Calculated properties

crystal & space group & case & method & remark & result \\
\hline
W(110) (clean surface) & - & reaction Hf(OiPr)4 → Hf(OiPr)3* + OiPr* (Hf(OiPr)4 = tetraisopropoxohafnium) at a full inhibitor layer of bis(dimethylamino)dimethylsilane (bound by SiMe2(NMe2)2 → SiC4H12N* + C2H6N*; 1.3 per nm²), less one molecule per cell,, 1.48 nm² supercell, gas pressure 10 Pa & transition-state theory on optB88-vdW//r2SCAN+rVV10 & not checked against measurements; the product can fall back, so it assumes a further step that takes 1 s; with estimated vibrations & log10 of the net rate per site in s⁻¹, ignoring competing reactions (150 °C) -3.9; log10 of the net rate per site in s⁻¹, ignoring competing reactions (250 °C) -3.1; log10 of the net rate per site in s⁻¹, ignoring competing reactions (350 °C) -2.6 \\
the gas-phase dissociative electron attachment e⁻ + Mg(O2CH)2 → Mg(O2CH)⁻ + O2CH & - & - & r2SCAN-D4//ωB97X-D3(BJ) & not checked against measurements & thermochemical threshold energy at 0 K 4.39 eV \\
clean NiAl(110) surface & - & HfCl4 adsorbed, 0.92 nm² supercell, gas pressure 10 Pa & transition-state theory on optB88-vdW//r2SCAN+rVV10 & not checked against measurements & log10 of the equilibrium fractional coverage by the intact molecule, ignoring reactions (250 °C) -0.2 \\
Au & Fm-3m & - & PBEsol + non-self-consistent spin-orbit coupling on rescaled r2SCAN geometries & not checked against measurements & bulk ballistic conductance per area at 300 K (along [110]) 0.917 ×10¹⁵ S/m² \\
first transition state in the aqueous cleavage of the Si-H bond of Si(BH3⁻)(SiH3)(OH)-H (a cluster model of silicon with boron) by F⁻ & - & 3 further explicit waters, etchant at 1 mol/L, associative path; at this point: Si-F forms & B3LYP-D4/C-PCM & continuum solvation is poor at so high a charge & Si-H distance (bond to the leaving group) 1.579 Å; magnitude of the imaginary frequency 108 cm-1; Si-F distance (forming bond) 2.168 Å; angle between the forming bond and the bond to the leaving group 166 degrees \\
reaction AsHBr(g) → AsH(g) + Br(g) & - & - & ωB97M-V//ωB97X-D3(BJ) & not checked against measurements & bond dissociation energy at 0 K 2.55 eV \\
bixbyite In2O3 & Ia-3 & Ag on In's site, on the 24d site with 6 O neighbours at a mean 2.19 Å & r²SCAN & - & distance from the Ag atom to its nearest neighbour, O (charge -1) 2.12 Å; displacement of the Ag atom from the lattice site (charge -1) 0.11 Å \\
gaseous RhH(CO)4 & - & name: tetracarbonylhydridorhodium & ωB97X-D3(BJ) & - & largest C-Rh-H angle 180 degrees \\
cobalt impurity at the (10-11)[1-210] symmetric tilt boundary in hexagonal close-packed ruthenium & - & 1 solute atom per 0.66 nm² & GGA-PBEsol & only its sign in r2SCAN was checked against measurements & Rice-Wang change in the work of separation per solute atom (negative if embrittling) (solute at its most stable site on either fracture surface) 0.16 eV \\
m-HfO$_{2}$ & - & molybdenum at an interstitial site (Mo$_{\mathrm{i}}$), charge -1, spin 1/2, about C1 symmetry, nucleus: O with 3 Hf at 2.12 to 2.17 Å and 1 Mo at 2.14 Å, 2.14 Å from the atom with the most spin & HSE & - & principal ¹⁷O hyperfine value (smallest in size) 3.29 MHz; principal ¹⁷O hyperfine value (middle in size) 5.21 MHz; principal ¹⁷O hyperfine value (largest in size) -10.9 MHz; core-polarization part of the isotropic ¹⁷O hyperfine coupling 2.98 MHz \\
Si4O5N2 on Si(001) & - & N atom (bonded to 3 Si at 1.70 to 1.73 Å; 6.1 Å from the defect's centre; 1.9 Å into the amorphous Si4O5N2 from the interface) at a Si vacancy (charge -1; spin moment 1 μB; 1.8 Å into the Si from the interface) in a stack & HSE06 ΔSCF & atoms' shifts narrowly missed their lab check; one small model of the interface; the mean of any spin-split line & core-level N 1s binding-energy shift (relative to the mean line inside the amorphous Si4O5N2 without the defect) -0.99 eV \\
CCO/Mo(321) & - & - & RPBE//rev-vdW-DF2 & the same calculation in rev-vdW-DF2 missed its lab check & formation energy (against CH4(g), H2O(g) and H2(g)) 2.46 eV \\